Q: What does DFT (LDA) give for the MgRh₄Se₈ (001) surface (space group F4̄3m) (film 10.4 angstroms in thickness) (remark: doubtful: it includes the strain energy of another functional's geometry)?
A: The surface energy is 0.5 J/m².

Task: estimate the DFT-PBEsol result for CsCaMnCl6 (space group C2) (remark: doubtful).
Answer: hole mass (harmonic mean over directions) 8.770 m_e

Task: estimate the r2SCAN+D3(BJ) result for covellite CuS (space group P63/mmc).
Answer: density of states within about 0.4 eV of the Fermi level 0.317 states/eV per atom

Task: estimate the DFT-r2SCAN result for the neutral Hg vacancy (V_Hg) (next to 4 Se) in HgZn₃S₂Se₂ (space group P3m1) (simulation box of 48 atoms).
Answer: mean outward shift of the defect site's first shell of neighbours -0.355 Å and largest shift of a host atom 0.393 Å

Q: What does rigid-ion Morse (force field) give for Ba₂Zr₃O₈ (space group C2/m)?
A: The lowest optical phonon at the zone centre (negative if imaginary) is 83.21 cm⁻¹.

Task: estimate the HSE03 result for the Y₄Au₅In (110) surface (space group P4/mmm) (film 10.0 angstroms in thickness).
Answer: density of states within about 0.2 eV of the Fermi level 0.646 states/eV per atom

Q: What does r2SCAN+SOC give for the CaPt₃Si (100) surface (space group I4mm) (film 6.0 angstroms in thickness)?
A: The density of states within about 0.2 eV of the Fermi level is 0.303 states/eV per atom.

Q: What does HSE12s give for Nb-site Mo (Mo_Nb) (site 1 of 5) in Nb₁₄VPt (space group P4/mmm) (substitution level 1/28)?
A: The density of states within about 0.4 eV of the Fermi level is 0.908 states/eV per atom.

Task: estimate the DFT-r2SCAN result for Sn₃Mg₂Se₂Te₃ (space group Immm).
Answer: hole mass (harmonic mean over directions) 0.124 m_e

Task: estimate the HISS result for the Hf₅Ru₄In (110) surface (space group P4/mmm) (film 9.0 angstroms in thickness).
Answer: calculated band gap 0.0 eV

Q: What does rVV10 give for TaMo₂ReSe₈ (space group Pmm2)?
A: The volume is 21 Å³ per atom.

Task: estimate the DFT-r2SCAN result for a neutral native Sc interstitial (Scᵢ) in BaScIrO₆ (space group P312) (simulation box of 27 atoms).
Answer: density of states within about 0.4 eV of the Fermi level 0.098 states/eV per atom, spin polarisation near the Fermi level 12.68 %, net spin moment of the cell 9 μB and largest spin moment on one atom 1.372 μB

Q: What does DFT-HSE06 give for GaPSSe3 (space group P1)?
A: The lattice constant a is 5.808 Å, the lattice constant b is 5.912 Å and the lattice constant c is 6.126 Å.

Task: estimate the DD-RSH-CAM result for CsLiCuAgBr₄ (space group C2).
Answer: calculated band gap 5.5 eV

Q: What does DFT-r2SCAN give for N-site As (As_N) (site 1 of 8) in In₂Ga₃Al₃N₈ (space group R3m) (12.5% As doping)?
A: The lattice constant a is 3.054 Å, the lattice constant c is 64.64 Å, the mean distance from the doped site to its 6 nearest neighbours is 2.719 Å and the change in volume per atom is 11.55 %.

Q: What does WC give for Rb₈K₄AsP₃ (space group Imm2) (remark: doubtful: it includes the strain energy of another functional's geometry)?
A: The energy of mixing from Rb2KAs and Rb2KP in the P63/mmc structure is 0.699 meV/atom.

Task: estimate the DFT-HSE06 result for the Mg₃S₂Se (010) surface (space group Cc) (film 12.2 angstroms in thickness).
Answer: mean distance to the nearest neighbour 2.433 Å, distance between the film's outermost nuclei 10.49 Å and shortest distance between two atoms 2.356 Å

Q: What does DFT-r2SCAN give for Ag₅Al (space group C2/m)?
A: The lattice constant a is 4.988 Å, the lattice constant b is 8.616 Å, the lattice constant c is 5.004 Å, the density is 9.278 g/cm³, the mean distance to the nearest neighbour is 2.845 Å and the mean distance from Al to its 12 nearest neighbours is 2.875 Å.

Q: What does DFT-HSE06 give for the neutral Au vacancy (V_Au) (site 3 of 4) in La₃Au₈Al₃ (space group P1̄) (28-site supercell, all Δμ = 0 relative to the elemental phases) (remark: doubtful: it includes the strain energy of another functional's geometry)?
A: The formation energy is 1.7 eV.

Q: What does DFT-HSE06 give for vanadium-site Ge (Ge_V) in α-vanadia (space group Pmmn) (substitution level 1/8) (remark: doubtful: it relaxed to a cell whose proportions differ from the given one's by over 8%)?
A: The substitution energy is 5.1 eV.

Task: estimate the DFT-r2SCAN result for the (110) surface of K2NiF6 (space group Fm-3m) (11.4 Å film).
Answer: ionization potential 8.6 eV

Q: What does DFT (LDA) give for substitutional manganese on the yttrium site in Y3ScO6 (space group R-3) (Mn doping level: 16.7%)?
A: The net spin moment of the cell is 4 μB and the largest spin moment on one atom is 3.092 μB.

Task: estimate the WC result for Zn₄CuNiSe₈ (space group F4̄3m) (remark: doubtful: it includes the strain energy of another functional's geometry).
Answer: energy of mixing from Zn5NiSe8 and Cu5NiSe8 in the F-43m structure 15.19 meV/atom

Q: What does r2SCAN+D3(BJ) give for In2AlGa5Te4S4 (space group Cm)?
A: The volume is 27 Å³ per atom.

Q: What does vdW-DF3-opt1 give for the Pb₅SnS₆ (010) surface (space group C2/m) (film 12.5 angstroms in thickness)?
A: The ionization potential is 4.4 eV.

Q: What does MACE-MPA-0 (machine-learned potential) give for the (111) surface of L12 MnPd3 (space group Pm-3m) (6.7 Å film)?
A: The surface energy is 1.4 J/m².

Task: estimate the SG4 result for CsRbH₂Cl₄ (space group I422).
Answer: mean electronic relative permittivity 2.421, long-wavelength refractive index (mean over directions) 1.556 and birefringence (extraordinary less ordinary index) -0.103

Task: estimate the N12 result for a neutral Ga vacancy (11-fold site) in Pt6Ga8Si (space group R-3) (30-atom cell).
Answer: density of states within about 0.4 eV of the Fermi level 0.255 states/eV per atom

Task: estimate the DFT-PBEsol result for a neutral Os interstitial in PbOsO3 (space group I41/amd) (40-atom cell, from the pure elements).
Answer: formation energy 4.5 eV

Task: estimate the DFT-PBEsol result for Tl₂Cu₂HfSe₄ (space group C2/m).
Answer: volume 22 Å³ per atom

Q: What does PET-OMat-S (machine-learned potential) give for S-site Cl (Cl_S) in BeZnS₂ (space group P4̄m2) (substitution level 1/16)?
A: The substitution energy is 0.9 eV.

Task: estimate the r2SCAN+SOC result for the neutral Ru vacancy (V_Ru) in TiNbWRu (space group Pmmm) (32-site supercell, all Δμ = 0 relative to the elemental phases).
Answer: formation energy 3.6 eV